Relaxed structures from a DFT study of an O vacancy near the interface of Si2N2O on Si(001)

They can include metastable forms and reference structures, such as a clean host or a free molecule. Learned potentials proposed many of the starting structures, and made any amorphous part.

A periodic cell (H8N50O24Si161), relaxed in r2SCAN:
243
Lattice="11.5491 0 0 0 11.5491 0 -0.0578 0.2343 28.0609" pbc="T T T"
O 7.349 7.483 0.069
N 11.326 0.238 0.161
N 3.499 3.337 0.355
Si 9.493 3.917 0.7
Si 6.545 11.487 0.668
Si 5.879 7.637 0.823
Si 1.38 0.338 0.888
Si 5.101 3.702 0.91
Si 1.339 7.779 0.869
Si 9.702 0.103 0.976
Si 10.458 7.814 0.983
Si 2.07 4.031 1.125
Si 1.89 9.807 2.024
Si 5.816 1.815 2.098
Si 9.617 5.872 2.07
Si 5.96 9.641 2.08
Si 9.525 2.07 2.238
Si 5.582 5.721 2.161
Si 9.752 9.681 2.247
Si 1.917 5.996 2.337
Si 1.668 2.095 2.402
Si 7.637 5.82 3.434
Si 3.894 9.758 3.363
Si 3.805 1.923 3.475
Si 7.625 1.995 3.583
Si 11.473 5.783 3.584
Si 7.778 9.62 3.561
Si 0.09 9.749 3.61
Si 11.357 2.048 3.734
Si 3.821 5.937 3.668
Si 3.824 0.048 4.873
Si 3.829 3.89 4.856
Si 7.666 3.944 4.889
Si 7.679 7.706 4.906
Si 11.53 7.768 4.912
Si 3.863 7.898 4.904
Si 7.693 11.585 4.902
Si 11.508 0.08 5.006
Si 11.474 3.954 5.04
Si 5.752 0.065 6.249
Si 5.737 3.942 6.243
Si 1.924 0.075 6.29
Si 1.927 3.899 6.264
Si 9.538 3.942 6.33
Si 1.923 7.788 6.267
Si 5.764 7.805 6.294
Si 9.6 7.751 6.294
Si 9.573 11.599 6.329
Si 1.922 2.001 7.649
Si 5.755 2.014 7.605
Si 1.938 5.829 7.61
Si 5.731 5.845 7.635
Si 9.576 2 7.663
Si 9.582 5.842 7.69
Si 1.897 9.702 7.652
Si 5.758 9.728 7.659
Si 9.572 9.679 7.682
Si 3.846 2.025 8.998
Si 7.65 2.01 9.015
Si 11.527 2.004 8.995
Si 0.008 5.802 8.981
Si 3.821 5.819 9.016
Si 7.644 5.835 9.029
Si 3.827 9.717 9.021
Si 11.527 9.694 9.018
Si 7.652 9.724 9.054
Si 0.002 7.724 10.321
Si 3.824 7.757 10.336
Si -0.02 0.096 10.365
Si 3.837 0.127 10.373
Si 7.655 0.121 10.411
Si -0.007 3.902 10.401
Si 3.817 3.907 10.424
Si 7.653 3.904 10.42
Si 7.639 7.767 10.361
Si 9.611 7.73 11.636
Si 9.611 0.108 11.73
Si 1.91 0.165 11.729
Si 5.718 7.725 11.717
Si 1.914 7.761 11.697
Si 5.726 0.125 11.788
Si 1.893 3.901 11.821
Si 5.729 3.884 11.811
Si 9.607 3.895 11.766
Si 9.623 9.655 12.95
Si 1.905 9.742 12.961
Si 5.699 9.67 13.006
Si 5.743 5.822 13.137
Si 1.921 5.876 13.122
Si 9.57 5.862 13.061
Si 9.652 1.984 13.183
Si 1.887 1.999 13.271
Si 5.716 2.007 13.276
Si 7.677 9.533 14.224
Si -0.004 9.825 14.284
Si 11.488 5.992 14.39
Si 3.769 9.693 14.353
Si 7.736 1.939 14.544
Si 3.842 5.814 14.532
Si 7.682 5.782 14.486
Si 3.779 1.982 14.731
Si 11.511 2.045 14.697
Si 7.663 11.362 15.606
Si -0.027 7.994 15.669
Si 7.621 7.747 15.769
Si 3.764 7.815 15.76
Si 7.83 3.894 15.919
Si -0.008 4.196 15.856
Si 3.779 11.427 15.932
Si 11.429 11.495 15.941
Si 3.8 4.011 16.102
Si 5.845 10.694 16.901
Si 9.584 8.211 16.962
Si 1.819 7.872 17.113
Si 5.659 8.182 17.079
Si 5.899 3.684 17.231
Si 9.369 11.113 17.183
Si 1.785 4.65 17.337
Si 1.793 11.093 17.28
Si 9.745 4.428 17.351
O 9.297 1.013 17.999
N 1.796 9.441 18.038
N 1.651 6.308 18.051
N 9.137 9.593 18.094
N 6.093 2.205 18.261
H 10.101 3.337 18.283
O 1.484 3.51 18.497
Si 9.798 6.583 18.541
O 5.33 7.282 18.455
N 1.927 0.668 18.6
N 6.321 4.706 18.63
Si 6.165 0.506 18.722
N 8.274 7.154 19.127
Si 1.734 2.207 19.417
Si 5.516 5.986 19.437
Si 8.862 1.469 19.482
Si 6.658 3.272 19.503
Si 8.343 8.845 19.527
N 4.87 11.212 19.599
Si 3.326 0.343 19.691
Si 1.111 6.544 19.716
N 11.023 7.032 19.76
Si 1.612 9.445 19.755
N 7.505 0.494 19.87
N 3.386 2.053 19.947
N 8.259 3.028 19.962
N 4.122 5.139 20.002
H 7.918 6.68 19.952
O 6.85 9.395 19.959
O 0.096 9.602 20.326
O 10.135 1.171 20.439
N 2.098 7.892 20.375
N 2.527 10.642 20.592
Si 4.135 3.407 20.656
O 5.727 3.118 20.843
N 1.359 5.292 20.797
Si 5.528 10.016 20.75
N 0.827 2.472 20.939
O 6.277 6.484 20.85
Si 10.87 8.304 20.993
N 9.228 8.738 21.018
Si 3.016 5.462 21.254
N 4.731 8.599 21.442
Si 7.495 0.355 21.586
Si 10.858 2.067 21.587
Si 8.45 3.279 21.678
O 10.064 3.501 21.775
Si 1.367 3.877 21.788
Si 3.089 8.122 21.81
N 3.084 3.863 21.88
N 6.03 11.151 21.983
H 7.713 4.455 22.113
Si 5.908 7.46 22.126
Si 2.415 10.794 22.26
N 8.71 10.99 22.328
N 8.047 1.786 22.485
N 3.059 6.577 22.525
Si 8.652 9.309 22.508
O 3.617 11.706 22.747
N 7.132 8.511 22.786
O 1.076 11.446 22.828
N 2.532 9.26 22.942
Si 5.139 0.321 23.225
N 10.757 1.431 23.212
Si 9.144 0.723 23.401
N 5.176 2.031 23.385
H 6.053 2.534 23.403
N 0.818 4.232 23.423
N 5.377 6.387 23.47
Si 11.102 8.048 23.52
H 6.711 8.893 23.633
O 7.937 6.067 23.827
N 10.533 6.465 23.817
Si 0.819 1.098 23.888
N 9.752 9.113 23.88
N 2.213 2.124 23.959
Si 3.777 5.969 23.998
Si 3.881 2.606 24.302
N 3.502 4.312 24.446
Si 11.31 5.085 24.373
Si 6.532 5.966 24.603
Si 2.14 9.344 24.599
Si 1.895 3.678 24.672
N 0.858 8.16 24.715
Si 9.219 5.957 24.758
N 5.416 11.345 24.819
H 1.674 10.652 24.943
N 8.544 11.558 24.896
N 9.862 4.358 24.981
H 5.184 10.408 25.125
O 6.557 4.464 25.21
Si 9.248 10.024 25.26
N 3.194 6.777 25.404
O 0.578 0.739 25.453
O 3.421 9.299 25.677
N 0.659 5.521 25.829
Si 1.481 6.982 25.813
O 6.45 7.11 25.765
N 4.131 2.072 25.97
Si 5.42 0.968 26.068
N 6.866 1.947 26.131
O 8.11 9.193 26.089
O 8.944 6.699 26.183
N 9.793 1.748 26.312
N 1.636 3.242 26.335
O 10.45 10.492 26.262
Si 8.263 0.974 26.355
Si 9.755 3.447 26.42
Si 10.983 0.49 26.535
Si 6.874 3.617 26.584
Si 7.724 7.707 26.576
Si 3.514 7.962 26.619
Si 2.944 2.433 27.144
Si 0.792 4.43 27.236
N 8.366 3.893 27.347
N 1.932 7.71 27.332
O 5.446 11.654 27.459
O 5.775 4.225 27.561
H 9.991 8.191 27.635
N 10.781 3.998 27.672
O 4.682 8.04 27.704
O 2.409 1.013 27.787
N 8.145 0.286 27.994

A periodic cell (H8N50O24Si161, charge +1, net moment 1 μB), relaxed in r2SCAN:
243
Lattice="11.5491 0 0 0 11.5491 0 -0.0578 0.2343 28.0609" pbc="T T T"
O 7.343 7.481 0.075
N 11.319 0.236 0.169
N 3.49 3.335 0.363
Si 9.485 3.915 0.7
Si 6.54 11.485 0.669
Si 5.873 7.635 0.824
Si 1.373 0.336 0.892
Si 5.091 3.698 0.916
Si 1.334 7.776 0.871
Si 9.696 0.102 0.979
Si 10.451 7.812 0.989
Si 2.061 4.031 1.127
Si 1.884 9.803 2.034
Si 5.807 1.811 2.112
Si 9.61 5.869 2.078
Si 5.952 9.639 2.088
Si 9.519 2.071 2.246
Si 5.578 5.719 2.17
Si 1.91 5.994 2.344
Si 9.747 9.678 2.256
Si 1.664 2.095 2.412
Si 7.631 5.816 3.44
Si 3.888 9.756 3.368
Si 3.799 1.916 3.484
Si 7.62 1.991 3.59
Si 11.467 5.782 3.59
Si 7.772 9.619 3.565
Si 0.084 9.748 3.616
Si 11.352 2.044 3.74
Si 3.816 5.933 3.672
Si 3.82 0.043 4.885
Si 3.822 3.887 4.867
Si 7.659 3.942 4.899
Si 7.674 7.703 4.913
Si 11.524 7.765 4.921
Si 3.856 7.895 4.912
Si 7.688 11.581 4.913
Si 11.504 0.077 5.016
Si 11.469 3.954 5.049
Si 1.919 0.072 6.299
Si 5.747 0.062 6.258
Si 1.921 3.894 6.274
Si 5.732 3.937 6.251
Si 9.532 3.937 6.337
Si 1.917 7.785 6.273
Si 5.759 7.802 6.297
Si 9.594 7.75 6.3
Si 9.568 11.596 6.337
Si 5.749 2.009 7.616
Si 1.93 5.828 7.619
Si 5.726 5.843 7.641
Si 1.915 1.996 7.66
Si 9.571 1.997 7.672
Si 9.577 5.841 7.695
Si 1.893 9.697 7.66
Si 5.753 9.723 7.666
Si 9.568 9.677 7.689
Si 3.841 2.021 9.006
Si 7.645 2.007 9.022
Si 11.521 2.001 9.002
Si 0.001 5.798 8.987
Si 3.816 5.815 9.022
Si 7.639 5.83 9.034
Si 3.823 9.714 9.026
Si 11.521 9.691 9.023
Si 7.648 9.72 9.059
Si -0.004 7.723 10.324
Si 3.82 7.755 10.34
Si 3.831 0.12 10.379
Si 7.649 0.116 10.416
Si 11.524 0.092 10.369
Si -0.014 3.899 10.405
Si 3.81 3.903 10.429
Si 7.647 3.902 10.425
Si 7.636 7.764 10.364
Si 9.606 7.724 11.641
Si 9.606 0.104 11.735
Si 1.905 0.163 11.733
Si 5.715 7.719 11.722
Si 1.908 7.757 11.698
Si 5.722 0.121 11.793
Si 1.886 3.898 11.824
Si 5.723 3.88 11.816
Si 9.603 3.891 11.77
Si 1.898 9.738 12.959
Si 5.694 9.666 13.009
Si 9.617 9.651 12.952
Si 5.739 5.818 13.14
Si 1.915 5.872 13.122
Si 9.563 5.858 13.064
Si 9.644 1.981 13.185
Si 1.881 1.997 13.272
Si 5.709 2.002 13.278
Si 7.674 9.525 14.232
Si -0.007 9.823 14.288
Si 11.484 5.988 14.395
Si 3.76 9.688 14.356
Si 7.729 1.935 14.549
Si 3.834 5.811 14.535
Si 7.676 5.775 14.492
Si 3.771 1.98 14.735
Si 11.506 2.044 14.701
Si 7.652 11.359 15.606
Si 11.51 7.991 15.671
Si 7.612 7.739 15.775
Si 3.755 7.81 15.76
Si 7.823 3.888 15.924
Si -0.017 4.193 15.859
Si 3.772 11.424 15.932
Si 11.419 11.496 15.94
Si 3.793 4.008 16.103
Si 5.836 10.69 16.907
Si 9.577 8.207 16.968
Si 1.81 7.868 17.121
Si 5.648 8.176 17.085
Si 5.89 3.678 17.239
Si 9.361 11.109 17.191
Si 1.777 4.649 17.345
Si 1.782 11.089 17.288
Si 9.738 4.424 17.358
O 9.287 1.009 18.001
N 1.785 9.437 18.04
N 1.643 6.306 18.054
N 9.128 9.588 18.094
N 6.087 2.201 18.263
H 10.102 3.331 18.284
O 1.477 3.505 18.498
O 5.32 7.276 18.457
N 1.919 0.664 18.602
N 6.313 4.701 18.633
Si 9.791 6.579 18.55
Si 6.158 0.503 18.729
N 8.266 7.151 19.128
Si 1.726 2.204 19.422
Si 5.507 5.98 19.444
Si 8.855 1.465 19.487
Si 6.653 3.268 19.508
Si 8.334 8.84 19.534
N 4.862 11.207 19.6
Si 3.318 0.34 19.696
Si 1.104 6.541 19.725
N 11.016 7.028 19.764
Si 1.602 9.442 19.761
N 7.499 0.49 19.874
N 3.379 2.049 19.947
N 8.254 3.026 19.963
N 4.114 5.133 20.005
H 7.906 6.675 19.951
O 6.841 9.392 19.956
O 0.085 9.598 20.324
O 10.131 1.166 20.44
N 2.09 7.889 20.378
N 2.518 10.639 20.595
Si 4.129 3.402 20.661
O 5.721 3.112 20.846
N 1.353 5.286 20.8
Si 5.52 10.011 20.755
N 0.821 2.467 20.942
O 6.27 6.48 20.853
Si 10.861 8.301 20.999
N 9.219 8.733 21.022
Si 3.01 5.456 21.259
N 4.724 8.594 21.444
Si 7.488 0.352 21.591
Si 10.852 2.061 21.59
Si 8.446 3.276 21.682
O 10.059 3.496 21.777
Si 1.36 3.872 21.792
Si 3.083 8.118 21.815
N 3.077 3.857 21.884
N 6.022 11.148 21.985
H 7.708 4.454 22.115
Si 5.901 7.456 22.131
Si 2.409 10.791 22.265
N 8.702 10.986 22.332
N 8.041 1.783 22.487
N 3.051 6.572 22.529
Si 8.644 9.306 22.513
O 3.61 11.705 22.747
N 7.122 8.511 22.788
O 1.069 11.442 22.832
N 2.528 9.257 22.946
Si 5.132 0.317 23.228
N 10.751 1.427 23.216
Si 9.138 0.72 23.404
N 5.171 2.027 23.391
H 6.048 2.53 23.406
N 0.81 4.229 23.427
N 5.369 6.384 23.474
Si 11.095 8.046 23.526
H 6.692 8.907 23.625
O 7.929 6.066 23.833
N 10.526 6.463 23.822
Si 0.813 1.093 23.891
N 9.745 9.11 23.885
N 2.207 2.119 23.964
Si 3.77 5.965 24.002
Si 3.875 2.603 24.304
Si 11.303 5.082 24.376
N 3.495 4.309 24.45
Si 6.524 5.965 24.609
Si 2.134 9.342 24.604
Si 1.889 3.674 24.675
N 0.852 8.159 24.72
Si 9.212 5.956 24.763
N 5.409 11.34 24.823
H 1.669 10.651 24.947
N 8.539 11.555 24.9
N 9.855 4.356 24.986
H 5.171 10.405 25.13
O 6.548 4.463 25.218
Si 9.242 10.021 25.265
N 3.187 6.774 25.409
O 0.572 0.737 25.459
O 3.414 9.297 25.685
N 0.651 5.519 25.833
Si 1.474 6.98 25.816
O 6.441 7.108 25.772
N 4.125 2.07 25.975
Si 5.413 0.965 26.07
N 6.86 1.944 26.137
O 8.104 9.192 26.099
O 8.938 6.697 26.189
N 9.786 1.746 26.321
N 1.629 3.239 26.34
O 10.441 10.489 26.272
Si 8.257 0.972 26.355
Si 9.748 3.445 26.424
Si 10.976 0.487 26.537
Si 6.867 3.614 26.587
Si 7.717 7.705 26.58
Si 3.508 7.958 26.622
Si 2.937 2.431 27.145
Si 0.784 4.428 27.237
N 1.924 7.707 27.338
N 8.359 3.89 27.353
O 5.439 11.655 27.466
O 5.77 4.215 27.572
H 9.981 8.189 27.642
N 10.775 3.995 27.678
O 4.671 8.036 27.714
O 2.404 1.013 27.797
N 8.14 0.285 28.003

A periodic cell (H8N50O24Si161, charge +1, net moment 1 μB), relaxed in r2SCAN:
243
Lattice="11.5491 0 0 0 11.5491 0 -0.0578 0.2343 28.0609" pbc="T T T"
N 11.352 0.336 0.228
O 7.3 7.3 0.154
N 3.51 3.335 0.355
Si 9.505 3.936 0.737
Si 6.55 11.502 0.672
Si 1.413 0.365 0.919
Si 5.101 3.702 0.93
Si 5.844 7.587 0.878
Si 1.363 7.775 0.858
Si 9.715 0.145 1.011
Si 10.477 7.815 0.986
Si 2.087 4.028 1.131
Si 1.902 9.809 2.025
Si 5.818 1.817 2.117
Si 9.617 5.89 2.093
Si 5.963 9.636 2.074
Si 5.556 5.697 2.226
Si 9.762 9.69 2.237
Si 9.535 2.097 2.28
Si 1.92 5.996 2.341
Si 1.701 2.112 2.437
Si 3.902 9.76 3.36
Si 3.824 1.93 3.503
Si 7.635 5.823 3.45
Si 7.785 9.625 3.549
Si 7.626 2.003 3.6
Si 11.477 5.789 3.59
Si 0.097 9.752 3.603
Si 3.798 5.928 3.707
Si 11.377 2.053 3.751
Si 3.831 0.043 4.881
Si 3.825 3.889 4.891
Si 7.665 3.952 4.905
Si 7.68 7.717 4.907
Si 11.533 7.775 4.913
Si 3.86 7.908 4.911
Si 7.697 11.583 4.903
Si 11.515 0.078 5.008
Si 11.48 3.965 5.052
Si 5.758 0.064 6.249
Si 1.927 0.072 6.289
Si 1.923 3.899 6.283
Si 5.741 3.949 6.256
Si 9.541 3.943 6.334
Si 1.92 7.798 6.266
Si 5.766 7.814 6.29
Si 9.601 7.759 6.289
Si 9.577 11.598 6.326
Si 1.913 1.994 7.648
Si 5.756 2.013 7.601
Si 1.933 5.842 7.608
Si 5.732 5.858 7.633
Si 9.576 1.999 7.659
Si 9.583 5.852 7.684
Si 1.893 9.704 7.653
Si 5.758 9.73 7.659
Si 9.573 9.682 7.68
Si 3.843 2.026 8.98
Si 7.65 2.011 9.005
Si 11.523 2.002 8.989
Si 0.006 5.808 8.975
Si 3.819 5.83 9.003
Si 7.645 5.841 9.021
Si 3.825 9.721 9.011
Si 7.654 9.726 9.049
Si 11.525 9.695 9.016
Si -0.001 7.728 10.317
Si 3.818 7.764 10.324
Si 3.827 0.131 10.351
Si 7.65 0.123 10.401
Si 11.524 0.097 10.355
Si -0.011 3.905 10.382
Si 3.804 3.911 10.39
Si 7.648 3.909 10.401
Si 7.638 7.771 10.353
Si 9.607 7.728 11.63
Si 9.608 0.112 11.717
Si 1.909 0.173 11.71
Si 9.605 3.898 11.741
Si 5.713 7.727 11.702
Si 1.913 7.759 11.688
Si 5.713 0.136 11.762
Si 1.892 3.904 11.794
Si 5.711 3.889 11.769
Si 1.905 9.749 12.933
Si 9.616 9.66 12.932
Si 9.563 5.855 13.044
Si 5.675 9.684 12.974
Si 5.718 5.814 13.1
Si 1.919 5.865 13.103
Si 1.886 2.009 13.242
Si 5.687 2.024 13.232
Si 9.647 1.994 13.157
Si 7.656 9.557 14.187
Si 3.758 9.691 14.34
Si 0.002 9.833 14.256
Si 7.653 5.762 14.437
Si 11.489 5.98 14.369
Si 7.707 1.965 14.48
Si 3.836 5.797 14.521
Si 3.769 1.99 14.713
Si 11.517 2.066 14.666
Si 7.618 11.411 15.543
Si -0.027 7.988 15.622
Si 7.548 7.736 15.676
Si 3.743 7.801 15.731
Si 7.793 3.885 15.883
Si -0.006 4.198 15.855
Si 3.785 11.436 15.908
Si 11.448 11.526 15.889
Si 3.791 4 16.108
Si 9.526 8.219 16.788
Si 5.844 10.689 16.888
Si 1.811 7.866 17.103
Si 5.634 8.163 17.056
Si 9.368 11.193 17.062
Si 5.894 3.63 17.238
Si 9.702 4.43 17.296
Si 1.802 11.098 17.257
Si 1.776 4.665 17.366
N 9.08 9.634 17.839
O 9.291 1.028 17.985
N 1.844 9.444 17.992
N 1.639 6.325 18.064
N 6.115 2.162 18.284
H 10.014 3.392 18.301
Si 9.714 6.609 18.396
O 5.317 7.243 18.42
O 1.473 3.511 18.511
N 1.929 0.661 18.586
N 6.31 4.663 18.62
Si 6.191 0.465 18.739
N 8.243 7.233 19.062
Si 1.715 2.196 19.422
Si 5.484 5.942 19.404
Si 8.398 8.949 19.354
Si 8.866 1.433 19.49
Si 6.645 3.248 19.53
N 10.943 7.151 19.558
N 4.879 11.205 19.621
Si 3.325 0.337 19.693
Si 1.016 6.618 19.72
Si 1.576 9.482 19.707
N 7.553 0.405 19.879
N 3.367 2.042 19.949
H 7.824 6.775 19.867
O 6.89 9.404 19.877
N 8.23 2.967 20.023
N 4.064 5.129 19.957
O 0.007 9.761 20.025
O 10.138 1.12 20.446
N 2.015 7.95 20.395
Si 10.465 8.615 20.452
Si 4.09 3.413 20.646
N 2.509 10.635 20.58
Si 5.56 9.971 20.704
O 5.682 3.134 20.846
N 1.26 5.345 20.794
O 6.287 6.383 20.804
N 0.788 2.475 20.934
Si 2.947 5.473 21.203
N 4.793 8.545 21.399
Si 10.851 2.005 21.614
Si 7.603 11.715 21.594
Si 8.422 3.143 21.75
O 10.027 3.416 21.843
Si 1.288 3.905 21.774
N 3.003 3.881 21.835
Si 3.115 8.124 21.782
N 6.104 11.024 22.009
Si 5.988 7.392 22.074
N 10.414 8.433 22.134
H 7.645 4.258 22.275
Si 2.467 10.784 22.253
N 8.827 10.791 22.366
N 8.091 1.598 22.496
N 3.069 6.572 22.481
N 7.321 8.435 22.557
O 3.683 11.728 22.641
Si 8.931 9.13 22.749
H 6.796 9.297 22.767
O 1.127 11.407 22.849
N 2.635 9.261 22.949
Si 5.191 0.314 23.189
N 10.775 1.344 23.235
Si 9.19 0.585 23.449
N 5.19 2.03 23.358
H 6.06 2.539 23.442
N 0.783 4.218 23.44
N 5.404 6.373 23.438
Si 10.969 8.084 23.774
Si 0.836 1.043 23.916
O 7.954 6.104 23.855
N 2.214 2.091 23.968
Si 3.791 5.957 23.953
N 10.547 6.466 23.951
Si 3.885 2.586 24.283
N 9.637 9.026 24.341
N 3.5 4.296 24.402
Si 11.303 5.068 24.433
Si 6.537 6.013 24.615
Si 2.21 9.34 24.598
Si 1.896 3.656 24.654
N 0.893 8.179 24.713
Si 9.205 5.957 24.831
N 5.443 11.371 24.794
H 1.773 10.658 24.942
N 9.844 4.355 25.031
N 8.527 11.542 24.977
H 5.41 10.404 25.088
O 6.573 4.521 25.252
N 3.212 6.767 25.372
O 0.559 0.66 25.476
Si 9.134 10.042 25.564
O 3.467 9.279 25.697
Si 1.506 6.973 25.807
O 6.42 7.175 25.755
N 0.678 5.516 25.861
N 4.142 2.075 25.958
Si 5.441 0.986 26.056
N 6.872 1.992 26.14
O 8.886 6.706 26.244
N 9.808 1.772 26.339
N 1.638 3.229 26.329
Si 8.268 1.03 26.388
O 7.985 9.259 26.423
Si 9.758 3.462 26.469
O 10.364 10.548 26.506
Si 10.989 0.525 26.606
Si 6.882 3.657 26.614
Si 3.544 7.932 26.615
Si 7.66 7.696 26.667
Si 2.957 2.434 27.136
Si 0.809 4.42 27.251
N 1.958 7.687 27.328
N 8.371 3.9 27.398
O 5.476 11.67 27.445
O 5.784 4.26 27.596
H 10.006 8.143 27.637
N 10.794 4.014 27.71
O 4.678 7.992 27.736
O 2.433 1.022 27.804
N 8.15 0.356 28.036

A periodic cell (H8N50O24Si161), relaxed in r2SCAN:
243
Lattice="11.5491 0 0 0 11.5491 0 -0.0578 0.2343 28.0609" pbc="T T T"
O 7.344 7.512 0.146
N 11.369 0.316 0.232
N 3.531 3.341 0.356
Si 9.514 3.903 0.723
Si 6.559 11.491 0.679
Si 1.427 0.365 0.931
Si 5.129 3.694 0.925
Si 5.877 7.656 0.895
Si 1.394 7.785 0.912
Si 9.728 0.115 1.012
Si 10.504 7.802 0.989
Si 2.109 4.027 1.151
Si 5.832 1.814 2.12
Si 9.638 5.87 2.076
Si 5.964 9.667 2.116
Si 1.915 9.822 2.052
Si 5.593 5.715 2.184
Si 9.777 9.673 2.243
Si 9.538 2.073 2.271
Si 1.71 2.108 2.443
Si 1.94 5.991 2.365
Si 7.655 5.825 3.44
Si 3.906 9.771 3.393
Si 3.835 1.93 3.508
Si 7.636 2.001 3.605
Si 11.487 5.78 3.595
Si 7.803 9.628 3.565
Si 0.102 9.751 3.618
Si 11.378 2.052 3.748
Si 3.839 5.934 3.694
Si 3.835 0.054 4.897
Si 3.845 3.895 4.88
Si 7.676 3.954 4.898
Si 7.69 7.714 4.907
Si -0.009 7.771 4.915
Si 3.876 7.904 4.916
Si 7.707 11.587 4.912
Si 11.515 0.081 5.011
Si 11.482 3.958 5.051
Si 1.925 0.079 6.295
Si 5.766 0.068 6.258
Si 9.582 0.055 6.336
Si 1.932 3.905 6.271
Si 9.544 3.95 6.336
Si 5.752 3.954 6.254
Si 1.929 7.794 6.267
Si 5.777 7.815 6.297
Si 9.608 7.759 6.295
Si 1.917 2.005 7.644
Si 5.764 2.021 7.602
Si 1.936 5.84 7.605
Si 5.737 5.858 7.637
Si 9.577 2.007 7.662
Si 9.584 5.853 7.689
Si 1.896 9.706 7.652
Si 5.763 9.733 7.665
Si 9.575 9.684 7.685
Si 3.844 2.032 8.976
Si 7.652 2.018 9.011
Si 11.525 2.011 8.987
Si 0.009 5.814 8.976
Si 3.818 5.835 9.002
Si 7.646 5.848 9.028
Si 3.825 9.725 9.014
Si 11.527 9.699 9.018
Si 7.655 9.731 9.057
Si -0.002 7.732 10.321
Si 3.815 7.766 10.325
Si 3.83 0.142 10.352
Si 7.649 0.132 10.406
Si 11.524 0.107 10.354
Si -0.013 3.91 10.384
Si 3.801 3.916 10.388
Si 7.648 3.914 10.407
Si 7.634 7.776 10.362
Si 9.604 7.739 11.634
Si 9.606 0.122 11.717
Si 1.907 0.183 11.708
Si 9.605 3.907 11.746
Si 5.703 7.738 11.707
Si 1.911 7.767 11.691
Si 5.709 0.143 11.767
Si 1.888 3.907 11.795
Si 5.703 3.896 11.764
Si 9.611 9.672 12.935
Si 1.902 9.761 12.933
Si 9.561 5.864 13.048
Si 5.671 9.691 12.983
Si 5.71 5.817 13.098
Si 1.913 5.869 13.103
Si 1.877 2.014 13.249
Si 5.68 2.039 13.234
Si 9.643 2.001 13.162
Si 7.649 9.566 14.19
Si -0.003 9.851 14.25
Si 3.748 9.711 14.342
Si 7.642 5.764 14.431
Si 11.486 5.989 14.372
Si 7.697 1.986 14.478
Si 3.828 5.798 14.517
Si 3.761 1.999 14.714
Si 11.506 2.066 14.675
Si 7.595 11.434 15.531
Si -0.006 8.007 15.614
Si 7.565 7.731 15.671
Si 3.733 7.808 15.715
Si 7.795 3.902 15.894
Si -0.017 4.205 15.857
Si 3.765 11.452 15.922
Si 11.426 11.522 15.908
Si 3.784 4.008 16.115
Si 9.551 8.211 16.777
Si 5.827 10.698 16.879
Si 5.621 8.155 17.027
Si 9.321 11.196 17.046
Si 1.816 7.878 17.1
Si 5.889 3.639 17.238
Si 9.709 4.447 17.316
Si 1.785 11.118 17.275
Si 1.761 4.668 17.359
N 9.002 9.622 17.787
O 9.273 1.01 18.004
N 1.862 9.452 18.006
N 1.619 6.333 18.065
N 6.101 2.165 18.281
H 10.009 3.385 18.301
Si 9.736 6.638 18.42
O 5.266 7.214 18.377
O 1.443 3.528 18.517
N 1.888 0.675 18.621
N 6.292 4.66 18.634
Si 6.169 0.469 18.738
N 8.163 7.184 18.901
Si 8.134 8.911 19.158
Si 1.684 2.224 19.441
Si 5.466 5.95 19.396
Si 8.847 1.415 19.507
Si 6.627 3.242 19.532
N 4.839 11.252 19.611
Si 3.297 0.372 19.704
Si 1.036 6.598 19.725
H 7.776 6.753 19.736
N 10.947 7.121 19.678
O 6.643 9.351 19.708
Si 1.651 9.469 19.718
N 7.525 0.395 19.897
N 3.335 2.073 19.963
N 8.21 2.956 20.029
N 4.063 5.138 19.985
O 0.103 9.716 20.119
N 2.053 7.924 20.401
O 10.127 1.139 20.465
N 9.095 9.073 20.49
N 2.546 10.637 20.608
Si 4.081 3.426 20.666
Si 10.675 8.543 20.67
Si 5.478 9.993 20.696
N 1.282 5.346 20.812
O 6.27 6.44 20.785
O 5.67 3.125 20.854
N 0.774 2.512 20.964
Si 2.959 5.485 21.236
N 4.749 8.565 21.444
Si 7.55 0.214 21.622
Si 10.831 2.044 21.623
Si 8.398 3.169 21.751
O 10.002 3.452 21.845
Si 1.295 3.931 21.814
Si 3.093 8.122 21.826
N 3.014 3.895 21.873
N 6.052 11.051 21.982
Si 5.96 7.417 22.074
Si 8.826 9.189 22.138
H 7.621 4.3 22.243
Si 2.437 10.783 22.28
N 10.495 8.623 22.417
N 8.767 10.851 22.423
N 8.062 1.641 22.532
N 3.062 6.576 22.523
N 7.324 8.399 22.595
O 3.64 11.709 22.74
O 1.099 11.442 22.84
N 2.569 9.254 22.975
Si 5.172 0.3 23.203
N 10.763 1.388 23.242
N 5.174 2.019 23.367
H 6.048 2.524 23.425
H 6.969 8.919 23.4
Si 9.188 0.61 23.459
N 0.795 4.332 23.473
N 5.411 6.386 23.458
Si 0.825 1.08 23.91
O 7.963 6.062 23.923
N 2.191 2.146 23.958
Si 3.793 5.978 23.989
Si 10.877 8.285 24.05
N 10.5 6.621 24.17
Si 3.881 2.598 24.293
N 3.515 4.316 24.439
Si 11.329 5.189 24.494
Si 6.526 5.954 24.634
Si 2.22 9.384 24.643
Si 1.897 3.7 24.674
N 5.472 11.341 24.798
Si 9.185 5.904 24.93
N 0.889 8.27 24.864
H 1.858 10.739 24.924
N 9.91 4.347 25.04
N 8.663 11.439 24.966
H 5.33 10.384 25.095
O 6.561 4.442 25.231
N 3.225 6.812 25.399
Si 9.409 9.901 25.387
O 0.585 0.683 25.47
O 3.492 9.319 25.724
O 6.406 7.09 25.811
N 0.709 5.564 25.929
Si 1.531 7.024 25.887
N 4.152 2.057 25.958
Si 5.454 0.956 26.055
N 6.919 1.908 26.107
O 8.172 9.081 26.096
N 9.826 1.72 26.335
N 1.654 3.247 26.341
Si 8.31 0.918 26.375
O 8.833 6.543 26.381
Si 9.796 3.409 26.46
O 10.478 10.489 26.491
Si 11.029 0.495 26.608
Si 6.913 3.575 26.59
Si 3.579 7.972 26.645
Si 7.679 7.652 26.654
Si 2.972 2.438 27.143
Si 0.824 4.422 27.281
N 8.396 3.838 27.373
N 2.024 7.708 27.397
O 5.478 11.654 27.454
O 5.817 4.173 27.578
H 10.048 8.134 27.633
N 10.814 3.973 27.711
O 4.729 8.062 27.741
O 2.438 1.026 27.805
N 8.166 0.281 28.029
